Computed values

[PBEsol] NiAuSn₃ (P2₁/c, no. 14): N(E) within ~0.4 eV of EF = 0.440 states/eV per atom, GH = 23.72 GPa, Young's modulus (Voigt–Reuss–Hill average) = 65.24 GPa, VRH Poisson's ratio = 0.376, polycrystalline longitudinal sound velocity = 3.445 km/s, polycrystalline transverse sound velocity = 1.538 km/s
[PBEsol] TaRu₃Si₂ (P4/mmm, no. 123), neutral tantalum antisite on the ruthenium site (14-fold site), supercell size: 24 atoms: N(E) within ~0.4 eV of EF = 0.563 states/eV per atom
[PBEsol] Fe7Co5Pd2 (P4/mmm): N(E) within ~0.4 eV of EF = 0.833 states/eV per atom, near-EF spin polarization = -60.57 %, highest spin moment of any atom = 2.874 μ_B
[PBEsol] BaNiSnGe₂ (I4mm, no. 107), silver replacing nickel, on 1 of 5 sublattice sites: N(E) within ~0.4 eV of EF = 0.359 states/eV per atom
[SOGGA] Mg₇In₂Ga (P3m1, no. 156), neutral magnesium monovacancy (next to 3 Ga, 3 In and 8 Mg), supercell size: 40 atoms: N(E) within ~0.4 eV of EF = 0.358 states/eV per atom
[LDA] La₂TiRh₄Si₃ (C222, no. 21), lead replacing silicon (4-fold site), on 1 of 9 sublattice sites: N(E) within ~0.4 eV of EF = 0.709 states/eV per atom
[AM05] LaAgZn2 (Fm-3m), neutral Zn vacancy, 32-atom cell: N(E) within ~0.4 eV of EF = 0.538 states/eV per atom
[BEEF-vdW] Ru2Cl5Br (Amm2), Te substituting for Cl (site 1 of 3), 1 in 20: N(E) within ~0.4 eV of EF = 0.691 states/eV per atom
[PBEsol] ZrTi₂Co₃Cu₆ (Fmmm, no. 69): N(E) within ~0.4 eV of EF = 0.415 states/eV per atom, GH = 63.74 GPa, Young's modulus (Voigt–Reuss–Hill average) = 171.1 GPa, maximum zone-centre vibrational frequency of the computational cell = 276.9 1/cm, formation energy referenced to the I4/mmm phases of ZrCoCu₂ and TiCoCu₂ = 8.669 meV atom⁻¹, VRH Poisson's ratio = 0.342
[r2SCAN] Ti₂Ru₃IrAl₂ (P4/mmm, no. 123), neutral titanium antisite on the ruthenium site (next to 8 Ti), supercell size: 32 atoms: N(E) within ~0.4 eV of EF = 0.437 states/eV per atom
[HSE06+D3(BJ)] TaWS₃Se (Pm, no. 6), neutral hydrogen interstitial, supercell size: 24 atoms: N(E) within ~0.4 eV of EF = 0.253 states/eV per atom
[HSE06] HfCo₃Al₂ (P3̄m1, no. 164), neutral hafnium antisite on the aluminum site (next to 3 Al, 8 Co and 3 Hf), supercell size: 36 atoms: N(E) within ~0.4 eV of EF = 0.341 states/eV per atom, near-EF spin polarization = 8.34 %, cell spin magnetic moment = 9.86 μ_B, highest spin moment of any atom = 1.153 μ_B